Formula & Space group & Case & Method & Remark & Result \\
\hline
KLiCd$_3$O$_4$ (potassium lithium cadmium oxide) & No. 8 & O-site N (NO) (site 1 of 4), 1 in 12 & r²SCAN & - & net spin magnetic moment per cell 1 μ_B; largest local spin magnetic moment μ$_{spin}$ 0.752 μ_B \\
Zr$_3$TiO$_8$ (zirconium titanium oxide) & No. 215 & O-site N (NO) (4-fold site), 12.5% N & GGA-PBEsol & - & net spin magnetic moment per cell 1 μ_B; largest local spin magnetic moment μ$_{spin}$ 0.455 μ_B \\
Sc$_3$InAl$_4$N$_8$ (scandium indium aluminum nitride) & No. 6 & neutral N vacancy (VN) (site 2 of 8), 48-atom cell & LDA & - & net spin magnetic moment per cell 0.987 μ_B; largest local spin magnetic moment μ$_{spin}$ 0.256 μ_B \\
Pb2Ti3O8 & P-1 & Ga substituting for Pb, 1 in 4 & r2SCAN+rVV10 & - & net spin magnetic moment per cell 1 μ_B; largest local spin magnetic moment μ$_{spin}$ 0.359 μ_B \\
spinel MgIn$_2$Se$_4$ & - & Se-site Sb (SbSe), 3.12% Sb & HSEsol & - & net spin magnetic moment per cell 1 μ_B; largest local spin magnetic moment μ$_{spin}$ 0.355 μ_B \\
RbAgH2Br4 & I222 & S substituting for Br, 1 in 16 & TM & - & net spin magnetic moment per cell 1 μ_B; largest local spin magnetic moment μ$_{spin}$ 0.179 μ_B \\
K$_2$CuNbS$_4$ (potassium copper niobium sulfide) & No. 70 & Cu-site Pb (PbCu), 1 in 4 & MVS & - & net spin magnetic moment per cell 1.004 μ_B; largest local spin magnetic moment μ$_{spin}$ 0.269 μ_B \\
TiMnTe$_4$ (titanium manganese telluride) & No. 164 & Ti-site Nb (NbTi), 1 in 4 & HSEsol & doubtful & net spin magnetic moment per cell 12.1 μ_B \\